Simulation summary

crystal; space group; system; theory; remark; result
C; Fd-3m; Be on C's site next to a vacancy of C, net spin 2 μB at charge -2 and 1 μB at charge -3; HSE06 hybrid DFT; "an unsure charge correction; such values missed their lab check"; "Franck–Condon relaxation energy in charge state -2 after a vertical transition from charge state -3 0.14 eV; HR factor, q = -2, starting at the q = -3 geometry 2.3; effective harmonic phonon energy of the q = -2 potential energy curve in the -2/-3 configuration coordinate diagram 60 meV; Franck–Condon relaxation energy in charge state -3 after a vertical transition from charge state -2 0.15 eV; HR factor, q = -3, starting at the q = -2 geometry 2.6; effective harmonic phonon energy of the q = -3 potential energy curve in the -2/-3 configuration coordinate diagram 58 meV"
3C-silicon carbide; F-43m; Rh incorporated on the Si sublattice, spin state with total moment 1 μB for defect charge 0 and 2 μB for defect charge -1; r2SCAN meta-GGA; "one charge would lose its carrier to a band; such values missed their lab check"; "Franck–Condon relaxation energy in charge state 0 after a vertical transition from charge state -1 0.24 eV; HR factor, q = 0, starting at the q = -1 geometry 3.4; effective harmonic phonon energy of the q = 0 potential energy curve in the 0/-1 configuration coordinate diagram 57 meV; Franck–Condon relaxation energy in charge state -1 after a vertical transition from charge state 0 0.23 eV; HR factor, q = -1, starting at the q = 0 geometry 3.3; effective harmonic phonon energy of the q = -1 potential energy curve in the 0/-1 configuration coordinate diagram 57 meV"
ordered Hf0.5Zr0.5O2; Pc; complex of F incorporated on the O sublattice and H at an interstitial site, O position, neighbour shell 1 Hf + 2 Zr averaging 2.11 Å, spin moment 0 μB at q = +2, 1 μB at q = +1; HISS; "one charge is never the lowest (negative U); the pair isn't bound at some charges; such values missed their lab check"; "Franck–Condon relaxation energy in charge state +2 after a vertical transition from charge state +1 1.08 eV; HR factor, q = +2, starting at the q = +1 geometry 20; effective harmonic phonon energy of the q = +2 potential energy curve in the +2/+1 configuration coordinate diagram 47 meV; effective harmonic phonon energy of the q = +1 potential energy curve in the +2/+1 configuration coordinate diagram 44 meV"
m-hafnia; -; complex of W incorporated on the Hf sublattice and an O vacancy, O site in a shell of 4 Hf, mean radius 2.20 Å, charge states 0 and -1 with net moments of 2 μB and 3 μB respectively, the -1 state being metastable; HSE06 hybrid DFT; such values missed their lab check; "Franck–Condon relaxation energy in charge state 0 after a vertical transition from charge state -1 0.84 eV; HR factor, q = 0, starting at the q = -1 geometry 25; effective harmonic phonon energy of the q = 0 potential energy curve in the 0/-1 configuration coordinate diagram 26 meV; effective harmonic phonon energy of the q = -1 potential energy curve in the 0/-1 configuration coordinate diagram 26 meV"
α-quartz GeO2; P3121; Y on Ge's site, net spin 2 μB at charge +1 and 1 μB at charge 0; r2SCAN meta-GGA; "it has rearranged away from the named sites; the same atoms are lower as another defect; the spin is unsure; from an extrapolated curve; such values missed their lab check"; "Franck–Condon relaxation energy in charge state +1 after a vertical transition from charge state 0 1.32 eV; HR factor, q = +1, starting at the q = 0 geometry 65"
α-aluminum oxide; R-3c; complex of F incorporated on the O sublattice and an O vacancy, spin state with total moment 1 μB for defect charge +2 and 0 μB for defect charge +1; HSE06 hybrid DFT; "the pair isn't bound at some charges; such values missed their lab check"; "Franck–Condon relaxation energy in charge state +2 after a vertical transition from charge state +1 1.70 eV; HR factor, q = +2, starting at the q = +1 geometry 28; effective harmonic phonon energy of the q = +2 potential energy curve in the +2/+1 configuration coordinate diagram 54 meV; Franck–Condon relaxation energy in charge state +1 after a vertical transition from charge state +2 1.63 eV; HR factor, q = +1, starting at the q = +2 geometry 27; effective harmonic phonon energy of the q = +1 potential energy curve in the +2/+1 configuration coordinate diagram 53 meV"
GaN (gallium nitride); -; complex of As incorporated on the N sublattice and F incorporated on the N sublattice, spin state with total moment 1 μB for defect charge +1 and 0 μB for defect charge 0; r2SCAN meta-GGA; "one charge is never the lowest (negative U); such values missed their lab check"; "Franck–Condon relaxation energy in charge state +1 after a vertical transition from charge state 0 0.87 eV; HR factor, q = +1, starting at the q = 0 geometry 32; effective harmonic phonon energy of the q = +1 potential energy curve in the +1/0 configuration coordinate diagram 24 meV; Franck–Condon relaxation energy in charge state 0 after a vertical transition from charge state +1 0.95 eV; HR factor, q = 0, starting at the q = +1 geometry 27; effective harmonic phonon energy of the q = 0 potential energy curve in the +1/0 configuration coordinate diagram 31 meV"
AlN (aluminum nitride); -; complex of Ca incorporated on the Al sublattice and a N vacancy, spin state with total moment 0 μB for defect charge +2 and 1 μB for defect charge +1; HISS; such values missed their lab check; "Franck–Condon relaxation energy in charge state +2 after a vertical transition from charge state +1 1.22 eV; HR factor, q = +2, starting at the q = +1 geometry 31; effective harmonic phonon energy of the q = +2 potential energy curve in the +2/+1 configuration coordinate diagram 34 meV; Franck–Condon relaxation energy in charge state +1 after a vertical transition from charge state +2 1.29 eV; HR factor, q = +1, starting at the q = +2 geometry 30; effective harmonic phonon energy of the q = +1 potential energy curve in the +2/+1 configuration coordinate diagram 39 meV"
monoclinic gallium(III) oxide; -; complex of N incorporated on the O sublattice and an O vacancy, O sites: CN = 4 to Ga, d_avg = 2.01 Å, and CN = 3 to Ga, d_avg = 1.87 Å, M = 1 μB (q = +2), 0 μB (q = +1), metastable at q = +1; DD-r²SCAN; such values missed their lab check; "Franck–Condon relaxation energy in charge state +2 after a vertical transition from charge state +1 1.16 eV; HR factor, q = +2, starting at the q = +1 geometry 26; effective harmonic phonon energy of the q = +2 potential energy curve in the +2/+1 configuration coordinate diagram 38 meV; Franck–Condon relaxation energy in charge state +1 after a vertical transition from charge state +2 1.18 eV; HR factor, q = +1, starting at the q = +2 geometry 26; effective harmonic phonon energy of the q = +1 potential energy curve in the +2/+1 configuration coordinate diagram 39 meV"
diamond cubic Si; Fd-3m; In on Si's site next to Sn on Si's site, net spin 1 μB at charge 0 and 0 μB at charge -1; HSE06 hybrid DFT; "the pair isn't bound at some charges; such values missed their lab check"; "Franck–Condon relaxation energy in charge state 0 after a vertical transition from charge state -1 0.13 eV; HR factor, q = 0, starting at the q = -1 geometry 6.1; effective harmonic phonon energy of the q = 0 potential energy curve in the 0/-1 configuration coordinate diagram 21 meV; Franck–Condon relaxation energy in charge state -1 after a vertical transition from charge state 0 0.16 eV; HR factor, q = -1, starting at the q = 0 geometry 6.3; effective harmonic phonon energy of the q = -1 potential energy curve in the 0/-1 configuration coordinate diagram 25 meV"